DFT results

| formula | space group | theory | result |
|---|---|---|---|
| Na2AcYS4 | P2/m, No. 10 | DFT-PBEsol | Hill shear modulus 25.74 GPa; VRH Young's modulus 64.20 GPa; Voigt-Reuss-Hill Poisson ratio ν_VRH 0.247; polycrystalline longitudinal elastic wave velocity vl 4.288 km s⁻¹; speed of sound (shear waves, polycrystal) 2.485 km s⁻¹ |
| CdHg3ZnTe5 | R3m, No. 160 | Stillinger-Weber (force field) | Hill shear modulus 16.41 GPa; VRH Young's modulus 43.88 GPa; single-crystal elastic constant C11 71.29 GPa; single-crystal elastic constant C12 34.62 GPa; single-crystal elastic constant C13 30.89 GPa; single-crystal elastic constant C33 68.78 GPa |
| Mg2Cd2Se3S | P1 | PET-MAD-S 1.6 (machine-learned potential) | Hill shear modulus 16.85 GPa; VRH Young's modulus 45.19 GPa; highest zone-center phonon frequency of the computed cell 345.1 1/cm; alloy formation enthalpy from the P1 parent compounds MgCdS2 and MgCdSe2 1.756 meV/atom; Voigt-Reuss-Hill Poisson ratio ν_VRH 0.341; polycrystalline longitudinal elastic wave velocity vl 4.014 km s⁻¹ |
| In2PbCl6 | R3 | PET-MAD-S 1.6 (machine-learned potential) | Hill shear modulus 3.74 GPa; VRH Young's modulus 10.16 GPa; single-crystal elastic constant C11 14.51 GPa; single-crystal elastic constant C12 9.29 GPa; single-crystal elastic constant C13 10.09 GPa; single-crystal elastic constant C33 20.34 GPa |
| AgV4GaC2 | P-6m2, No. 187 | PET-OMAD-S (machine-learned potential) | Hill shear modulus 75.98 GPa; VRH Young's modulus 197.6 GPa; single-crystal elastic constant C11 283.8 GPa; single-crystal elastic constant C12 109.3 GPa; single-crystal elastic constant C13 108.0 GPa; single-crystal elastic constant C33 267.2 GPa |
| BiTeS2 | C2, No. 5 | DFT (LDA) | Hill shear modulus 8.78 GPa; VRH Young's modulus 23.58 GPa; Voigt-Reuss-Hill Poisson ratio ν_VRH 0.343 |
| scheelite-type barium tungsten oxide | I41/a, No. 88 | DFT-r2SCAN | Hill shear modulus 26.19 GPa; VRH Young's modulus 69.06 GPa; single-crystal elastic constant C11 98.82 GPa; single-crystal elastic constant C12 58.10 GPa; single-crystal elastic constant C13 44.08 GPa; single-crystal elastic constant C33 85.00 GPa |
| Cu2MgSnS2Se2 | C2 | SevenNet-l3i5 (machine-learned potential) | Hill shear modulus 17.93 GPa; VRH Young's modulus 48.83 GPa; Voigt-Reuss-Hill Poisson ratio ν_VRH 0.361; polycrystalline longitudinal elastic wave velocity vl 4.304 km s⁻¹; speed of sound (shear waves, polycrystal) 2.004 km s⁻¹; Debye temperature (elastic) 236.7 K |
| ScRhS | F-43m | DFT-PBEsol | Hill shear modulus 36.33 GPa; VRH Young's modulus 100.0 GPa; single-crystal elastic constant C11 169.5 GPa; single-crystal elastic constant C12 118.0 GPa; single-crystal elastic constant C44 45.78 GPa; Voigt-Reuss-Hill Poisson ratio ν_VRH 0.377 |
| ScRh2Pt | P4/mmm, No. 123 | PET-OMat-S (machine-learned potential) | Hill shear modulus 92.89 GPa; VRH Young's modulus 238.4 GPa; single-crystal elastic constant C11 270.5 GPa; single-crystal elastic constant C12 139.6 GPa; single-crystal elastic constant C13 142.2 GPa; single-crystal elastic constant C33 259.9 GPa |
| Ag2CuAl3 | Cmmm, No. 65 | PET-OMat-S (machine-learned potential) | Hill shear modulus 14.48 GPa; VRH Young's modulus 41.23 GPa; Voigt-Reuss-Hill Poisson ratio ν_VRH 0.424; polycrystalline longitudinal elastic wave velocity vl 4.163 km s⁻¹; speed of sound (shear waves, polycrystal) 1.512 km s⁻¹; Debye temperature (elastic) 204.0 K |
| TiPd5Zn | P4/mmm, No. 123 | PET-OMat-S (machine-learned potential) | Hill shear modulus 51.04 GPa; VRH Young's modulus 136.0 GPa; single-crystal elastic constant C11 201.1 GPa; single-crystal elastic constant C12 99.26 GPa; single-crystal elastic constant C13 118.4 GPa; single-crystal elastic constant C33 150.9 GPa |
| CaZrTeO6 | P312, No. 149 | DFT-PBEsol | Hill shear modulus 46.61 GPa; VRH Young's modulus 120.8 GPa; single-crystal elastic constant C11 226.1 GPa; single-crystal elastic constant C12 115.8 GPa; single-crystal elastic constant C13 53.23 GPa |
| In2AlBAs4 | Amm2, No. 38 | PET-OMat-S (machine-learned potential) | Hill shear modulus 29.58 GPa; VRH Young's modulus 76.63 GPa; Voigt-Reuss-Hill Poisson ratio ν_VRH 0.295; Vickers hardness (empirical model) 4.466 GPa; polycrystalline longitudinal elastic wave velocity vl 4.525 km s⁻¹; speed of sound (shear waves, polycrystal) 2.438 km s⁻¹ |
| Zr2VMo3N6 | P312 | PET-OMat-S (machine-learned potential) | Hill shear modulus 181.1 GPa; VRH Young's modulus 449.1 GPa; single-crystal elastic constant C11 455.9 GPa; single-crystal elastic constant C12 168.5 GPa; single-crystal elastic constant C13 178.5 GPa; single-crystal elastic constant C33 663.9 GPa |
| SrOCl | C2/m | rVV10 | Hill shear modulus 19.04 GPa; VRH Young's modulus 49.70 GPa; Voigt-Reuss-Hill Poisson ratio ν_VRH 0.305 |